First-principles data

r²SCAN gives the (010) surface of Sr4FeO6 [C2/c] an ionization potential of 2.68 eV.
r²SCAN gives Fe₃Ti₅ [P4/mmm, tetragonal] a mean atomic volume of 13.7 Å³/atom.